[PET-OMat-S (machine-learned potential)] WTaTiC3 (space group P-6): formation energy = -0.20 eV/atom
[DFT (r2SCAN)] half-Heusler LuNiSb (space group F-43m), at 8 GPa: calculated band gap = 0.34 eV
[hybrid DFT (HSE06)] MnTl12 (space group Im-3): density of states within about 0.4 eV of the Fermi level = 0.464 states/eV per atom, spin polarisation near the Fermi level = -5.53 %, largest spin moment on one atom = 4.855 μB
[DFT-PBEsol] IrIn6 (space group P4/mmm), under biaxial strain of +1.5% in the (110) plane (remark: without LO-TO splitting): highest zone-center phonon = 163 cm-1
[DFT (r2SCAN)] LaSc2In2N5 (space group C2/m), with the lattice vectors of YSc2In2N5: mean distance to the nearest neighbour = 2.225 Å, mean distance from the La site to its 6 nearest neighbours = 2.446 Å
[DFT (r2SCAN)] Ca3LaFe4C4 (space group I4mm), under biaxial strain of -1.5% in the (100) plane (remark: without LO-TO splitting): highest zone-center phonon = 642 cm-1
[hybrid DFT (HSE06)] CaPdGa6 (space group P4/mmm), with the lattice vectors of CaPdAl6 (remark: without LO-TO splitting): highest zone-center phonon = 232 cm-1
[hybrid DFT (HSE06)] BaAu2O4 (space group I4_1/a), +1.2% uniaxial strain parallel to [001]: calculated smallest direct gap = 3.047 eV
[SG4] CuAlSeTe (space group Cc): electron effective mass = 0.11 m_e
[WC] antifluorite Ca2Ge: calculated smallest direct gap = 0.546 eV
[DFT-PBEsol] ordered Sr0.25Ca0.75Ag2 (space group Cm): density of states within about 0.4 eV of the Fermi level = 0.386 states/eV per atom, shear modulus (Hill average) = 18.61 GPa, Young's modulus (Hill average) = 50.33 GPa, highest zone-centre vibration of the computed cell = 185.5 cm⁻¹, energy of mixing from CaAg2 and SrAg2 in the Imma structure = 5.074 meV/atom, Poisson's ratio (Hill average) = 0.353
[SevenNet-l3i5 (machine-learned potential)] In3Sc2Au2Zn (space group P-4m2): bulk modulus = 77 GPa
[revM06] Sr3ZnN2O (space group P4/mmm), with the lattice vectors of Ba3ZnN2O: calculated smallest direct gap = 2.744 eV
[SevenNet-0 (machine-learned potential)] W4VRu (space group P4/mmm): formation energy = -0.13 eV/atom
[BLYP] Ca3Al2Se6 (space group R3): calculated band gap = 1.64 eV
[DFT (r2SCAN)] Sr4ZrPb3O12 (space group P-1), under biaxial strain of +1.6% in the (010) plane, other dimensions fixed: energy relative to the unstrained cell = 6.850 meV/atom, mean in-plane stress, positive in tension = 4.563 GPa